Computed values

compound & symmetry & system & functional & remark & ΔE_f [eV atom⁻¹] & lab value \\
\hline
Hf3Co2Ni2Si5 & Pmm2 & - & BEEF-vdW & - & -0.53 & - \\
Mg4LaIn3 & P4/mmm & - & r2SCAN+SOC & - & -0.32 & - \\
CsZnP & P-6m2 & - & DFT-LDA & - & -0.46 & - \\
MoRhNi2 & P4/mmm & - & HSE & - & 0.05 & - \\
Re3PtS4Te4 & R3m & - & GGA-PBEsol & - & -0.35 & - \\
C8H7SbSe2 & P2_1 & - & r2SCAN+rVV10 & doubtful: it includes the strain energy of another functional's geometry & 0.23 & - \\
SrCuInS3 & Cmcm & - & r²SCAN & - & -1.18 & - \\
CaB2O4 (calcium metaborate) & Cccm & - & GGA-PBEsol & - & -2.74 & CaB2O4 (orthorhombic, Pbcn): formation enthalpy -2031 kJ/mol \\
BaTaSbO6 & P312 & - & WC & doubtful: it includes the strain energy of another functional's geometry & -2.44 & - \\
BeZnSiGeAs4 & C2 & C2 order & PBEsol+D3(BJ) & doubtful: it includes the strain energy of another functional's geometry & -0.11 & - \\
Cd2MnPN4 & Fmm2 & - & WC & doubtful: it includes the strain energy of another functional's geometry & -0.33 & - \\
CaCuO2 & Pmmn & - & HSE & - & -1.80 & - \\
Ti6NiAs2 & P-62m & - & GGA-PBEsol & - & -0.74 & - \\
Ta5Mn4Ni & P4/mmm & - & MACE-MPA-0 (machine-learned potential) & - & -0.25 & - \\
Co2Cu4Al & C2/m & - & PET-OMat-S (machine-learned potential) & - & -0.03 & - \\
PbHg6Te7 & R3m & - & AM05 & doubtful: it includes the strain energy of another functional's geometry & -0.19 & - \\